crystal, symmetry, functional, DOS near EF (about ±0.2 eV) [states/eV per atom]
tetragonal RhLaMgSi2, "I-4m2, No. 119", r2SCAN+SOC, 0.393